First-principles data

| crystal | space group | case | method | remark | result | lab value |
|---|---|---|---|---|---|---|
| C11b Cr2Al | I4/mmm | Cd substituting for Al, 1 in 9 | vdW-DF3-opt2 | - | ΔE<sub>sub</sub> 1.96 eV | - |
| tetragonal ordered CsKTe<sub>0.25</sub>Se<sub>0.75</sub> | I4mm | - | DFT (PBEsol) | - | E<sub>f</sub> -1.07 eV per atom | - |
| monoclinic RbNaCuSb | P2<sub>1</sub>/m | - | MACE-MPA-0 (machine-learned potential) | - | maximum zone-centre vibrational frequency of the computational cell 237.4 cm-1 | - |
| cubic RhNi<sub>3</sub> | Pm-3m | (111) slab, slab thickness = 4.1 Å | DFT (PBEsol) | - | magnetic moment per atom 0.81 Bohr magnetons per atom | - |
| Ba6Mg2In | Fmmm | (001) surface, 9.1 Å film | r2SCAN meta-GGA | - | work function Φ 2.56 eV | - |
| tetragonal Sr<sub>2</sub>Ir<sub>3</sub>CuGa<sub>4</sub> | P-4m2 | - | AM05 | - | DOS within ~0.4 eV of E<sub>F</sub> 0.457 states/eV per atom | - |
| orthorhombic Cs<sub>2</sub>AuSb | Cmcm | - | r2SCAN meta-GGA | - | lattice parameter a 11.71 angstrom; b lattice parameter 8.001 angstrom; cell length c 7.298 angstrom | - |
| TaVSi | P4/nmm | (100) surface, 15.8 Å film | MS0 | - | work function Φ 4.30 eV | - |
| akimotoite (MgSiO<sub>3</sub>) | - | - | LC-ωPBE | - | calculated largest E<sub>g</sub> near the Fermi energy 14.09 eV; calculated energy of the lowest unoccupied state relative to the highest occupied state 14.09 eV | MgSiO3 (enstatite, Pbca): band gap = 8.8 eV (300 K, normal-incidence specular reflectance) |
| monoclinic HfTa<sub>3</sub>V<sub>4</sub>C<sub>8</sub> | Pm | neutral C vacancy (Vac<sub>C</sub>) (site 7 of 8), periodic cell with 32 atoms | DFT (PBEsol) | - | DOS within ~0.4 eV of E<sub>F</sub> 0.441 states/eV per atom | - |
| trigonal TiPt<sub>3</sub>Si<sub>6</sub> | P3m1 | - | MACE-MPA-0 (machine-learned potential) | - | C44 46.84 GPa; ν<sub>VRH</sub> 0.371; longitudinal acoustic velocity (polycrystalline average) 4.800 km s⁻¹; polycrystalline transverse sound velocity 2.173 km s⁻¹; elastic Debye temperature θ<sub>D</sub> 287.9 K | - |
| rhombohedral SrRhF<sub>6</sub> | R-3m | (11-20) slab, slab thickness = 7.2 Å | r2SCAN meta-GGA | - | largest local spin magnetic moment μ<sub>spin</sub> 0.630 Bohr magnetons | - |
| tetragonal VNi | P4/mmm | (110) slab, slab thickness = 8.8 Å | r2SCAN meta-GGA | - | average nearest-neighbor distance ⟨d<sub>NN</sub>⟩ 2.453 angstrom; slab thickness d between the centres of the outermost atoms 7.004 angstrom; separation of the closest pair of atoms 2.428 angstrom | - |
| tetragonal Y<sub>5</sub>NiSe<sub>4</sub> | I4/m | (100) slab, slab thickness = 8.9 Å | r2SCAN meta-GGA | - | work function Φ 2.74 eV | - |
| rhombohedral SrAu<sub>6</sub>Ge | R-3m | - | PET-MAD-S 1.6 (machine-learned potential) | - | atomic volume 22.3 A^3/atom | - |
| hexagonal Y<sub>3</sub>Ir<sub>2</sub>In<sub>4</sub> | P-6 | Ir-site Au (Au<sub>Ir</sub>) (next to 3 In and 6 Y), 25% Au substitution | DFT (PBEsol) | - | DOS within ~0.4 eV of E<sub>F</sub> 0.512 states/eV per atom | - |
| rhombohedral TiV<sub>2</sub>C<sub>2</sub> | R-3m | - | MACE-MPA-0 (machine-learned potential) | without LO-TO splitting | top zone-centre optical mode 631 cm-1 | - |
| LaY3S6 | P21/m | - | HSE06 hybrid DFT | - | calculated smallest direct gap 1.892 eV | - |
| monoclinic Au<sub>5</sub>In | P2/m | - | DFT (PBEsol) | without LO-TO splitting | top zone-centre optical mode 142 cm-1 | - |
| Mn4GeS8 | - | (001) film, about 14 Å thick (on the ordered crystal's own axes) | r2SCAN meta-GGA | - | magnetic moment per atom 0.40 Bohr magnetons per atom | - |
| monoclinic Au<sub>7</sub>Ag<sub>2</sub>In<sub>2</sub> | C2/m | neutral antisite Ag on the Au sublattice (Ag<sub>Au</sub>) (10-fold site), periodic cell with 33 atoms | DFT-LDA | - | DOS within ~0.4 eV of E<sub>F</sub> 0.306 states/eV per atom | - |
| MgIrSn | P4/nmm | - | HSE06 hybrid DFT | - | DOS within ~0.4 eV of E<sub>F</sub> 0.305 states/eV per atom; polycrystalline shear modulus in the Voigt-Reuss-Hill approximation 38.80 GPa; modulus of elasticity (Hill average) 102.8 GPa; C11 192.0 GPa; C12 56.44 GPa; C13 54.10 GPa | - |
| tetragonal ordered In<sub>0.125</sub>Ga<sub>0.5</sub>Al<sub>0.375</sub>P | P-4m2 | neutral H in an interstitial position (H<sub>i</sub>), periodic cell with 32 atoms | r2SCAN meta-GGA | - | max. displacement of host atoms 0.281 angstrom | - |
| rock-salt HfC | Fm-3m | - | MS2 | - | DOS within ~0.4 eV of E<sub>F</sub> 0.138 states/eV per atom | - |
| cubic perovskite BaNbO<sub>3</sub> | - | Nb-site Mn (Mn<sub>Nb</sub>), 12.5% Mn substitution | HSE06 hybrid DFT | doubtful | net μ<sub>spin</sub> per cell 3.986 Bohr magnetons | - |
| anticotunnite Mg<sub>2</sub>Si | - | (010) slab, slab thickness = 10.4 Å | vdW-DF2 | doubtful: it includes the strain energy of another functional's geometry | surface energy σ 0.73 J/m2 | - |
| orthorhombic K<sub>2</sub>Ni<sub>3</sub>Se<sub>4</sub> | Fddd | (010) slab, slab thickness = 10.4 Å | PET-OMat-S (machine-learned potential) | - | surface energy σ 0.65 J/m2 | - |
| TaTi2Sn2Se10 | P3m1 | neutral Se-on-Sn antisite (site 2 of 2), 45-atom cell, from the pure elements | SCAN+rVV10 | doubtful: it includes the strain energy of another functional's geometry | defect formation enthalpy ΔH<sub>f</sub> 1.43 eV | - |
| rhombohedral CdS | R3m | neutral Cd vacancy (V<sub>Cd</sub>) (site 2 of 3), periodic cell with 24 atoms | DD-r²SCANH | - | calculated energy of the lowest unoccupied state relative to the highest occupied state 0.000 eV; net μ<sub>spin</sub> per cell 1.997 Bohr magnetons; largest local spin magnetic moment μ<sub>spin</sub> 0.353 Bohr magnetons | - |
| tetragonal Au<sub>5</sub>Zn<sub>4</sub>Ge | P4/mmm | (110) slab, slab thickness = 9.1 Å | HISS | doubtful | DOS within ~0.2 eV of E<sub>F</sub> 0.244 states/eV per atom | - |
| ferroelectric LiTaO<sub>3</sub> | R3c | Ta-site Sc (Sc<sub>Ta</sub>), substitution level 1/14 | r²SCAN+D3(BJ) | - | net μ<sub>spin</sub> per cell 2 Bohr magnetons; largest local spin magnetic moment μ<sub>spin</sub> 0.521 Bohr magnetons | - |
| tetragonal CeIrIn<sub>5</sub> | P4/mmm | Ir-site Mn (Mn<sub>Ir</sub>), substitution level 1/4 | DFT (PBEsol) | - | DOS within ~0.4 eV of E<sub>F</sub> 1.195 states/eV per atom; spin polarization P close to the Fermi level 32.23 %; largest local spin magnetic moment μ<sub>spin</sub> 2.726 Bohr magnetons | - |